{"compound": "Zr3Ni", "space_group": "P4/mmm, No. 123", "method": "PBEsol", "cell parameter a [Å]": 3.188, "lattice parameter c [Å]": 7.440, "D_calc [g/cm3]": 7.297, "mean nearest-neighbour distance [Å]": 2.842}
{"compound": "Ba2Pt", "space_group": "R-3m, No. 166", "method": "r²SCAN", "cell parameter a [Å]": 4.590, "lattice parameter c [Å]": 22.70, "D_calc [g/cm3]": 5.650, "mean nearest-neighbour distance [Å]": 3.135, "average distance from Pt to its 6 nearest neighbors [Å]": 3.135}
{"compound": "A15 V3Ge", "space_group": "Pm-3n, No. 223", "method": "r²SCAN", "cell parameter a [Å]": 4.736, "D_calc [g/cm3]": 7.046, "mean nearest-neighbour distance [Å]": 2.438, "shortest V–neighbor distance in the first coordination shell [Å]": 2.368, "longest V–X distance (X = first-shell neighbor) [Å]": 2.900, "experimental value": "a = 4.769 Å (beta-W type (A15), X-ray diffraction)"}
{"compound": "InAl4P4Sb", "space_group": "R3m, No. 160", "method": "r²SCAN", "cell parameter a [Å]": 4.028, "lattice parameter c [Å]": 49.43, "D_calc [g/cm3]": 3.359, "mean nearest-neighbour distance [Å]": 2.402}